Zn$_{2}$Cd$_{2}$S$_{3}$Se (P3m1), neutral cadmium-on-zinc antisite defect (site 3 of 4), 48-atom simulation cell | HSE06+D3(BJ) | theoretical width of the largest electronic gap close to E$_{F}$: 1.933 eV | theoretical energy gap between occupied and unoccupied states: 1.933 eV
Sc2BiO4Cl (P4/mmm) | HSE06 hybrid DFT | theoretical width of the largest electronic gap close to E$_{F}$: 3.542 eV | theoretical energy gap between occupied and unoccupied states: 3.542 eV
SiO$_{2}$ (silicon dioxide) (P1) | revPBE | theoretical width of the largest electronic gap close to E$_{F}$: 5.810 eV | theoretical energy gap between occupied and unoccupied states: 5.810 eV; vs measured: SiO2 (phase not stated): band gap 9.0 eV (300 K)
anatase-type zirconium oxide | DFT (PBE) | theoretical width of the largest electronic gap close to E$_{F}$: 3.927 eV | theoretical energy gap between occupied and unoccupied states: 3.927 eV; vs measured: ZrO2 (phase not stated): band gap 6.0 eV (298 K)
YInScAlO6 (R3) | DFT (PBE) | theoretical width of the largest electronic gap close to E$_{F}$: 3.536 eV | theoretical energy gap between occupied and unoccupied states: 3.536 eV
WAsBr, freestanding sheet, biaxial strain ε$_{∥}$ = +2% | vdW-DF-cx | theoretical width of the largest electronic gap close to E$_{F}$: 0.812 eV | theoretical energy gap between occupied and unoccupied states: 0.812 eV
Li$_{6}$O$_{2}$ClBr (P4/mmm), manganese on the lithium site (site 2 of 3), 1/18 substitution | r2SCAN meta-GGA | theoretical width of the largest electronic gap close to E$_{F}$: 1.202 eV | theoretical energy gap between occupied and unoccupied states: 0.991 eV
Se (selenium) (P3$_{1}$21) | DFT-LDA | theoretical width of the largest electronic gap close to E$_{F}$: 0.225 eV | theoretical energy gap between occupied and unoccupied states: 0.225 eV; vs measured: band gap 1.74 eV (hexagonal, 300 K, direct)